Calculated properties

We ran PBEsol on HSE06 geometries on Ca on Al's site next to Hf on Al's site in wurtzite AlN [P63mc] (charge -1, spin 1/2, about C1 symmetry, nucleus: Al with 4 N at 1.80 to 1.91 Å, 5.44 Å from the atom with the most spin) (remark: the isotropic part lacks core polarization) and found that its isotropic ²⁷Al hyperfine coupling a is 36.7 MHz and its axial ²⁷Al hyperfine coupling b (A∥ = a + 2b) is 0.96 MHz.

We ran r2SCAN on HSE06 geometries on Rh_i in alpha-Al2O3 (charge 0, spin 1/2, about C1 symmetry, nucleus: Al with 5 O at 1.78 to 2.20 Å and 1 Rh at 2.16 Å, 2.16 Å from the atom with the most spin) (remark: the isotropic part lacks core polarization) and found that its isotropic ²⁷Al hyperfine coupling a is -79.8 MHz and its axial ²⁷Al hyperfine coupling b (A∥ = a + 2b) is -1.71 MHz.